DFT results

[transition-state theory on r2SCAN+rVV10] β-phase ZrF₄(-111), ligand transfer F* + Al(CH3)3 → CH3* + AlF(CH3)2, which hands CH3 to a top Zr atom (originally bonded to 6 F), 1.80 nm² cell (remark: this method missed its lab check on barriers; a higher saddle may lie on the way; a lower path may exist; the products lie above the transition state): log10 of the reaction rate per free site (s⁻¹) from the gas at 1 Torr and 250 °C = 4.1, log10 of the reaction rate per free site (s⁻¹) from the gas at 1 Torr and 350 °C = 3.4, log10 k (k in s⁻¹) at 150 °C, starting from the adsorbed state = 8.9, log10 k (k in s⁻¹) at 250 °C, starting from the adsorbed state = 9.6, log10 k (k in s⁻¹) at 350 °C, starting from the adsorbed state = 10.0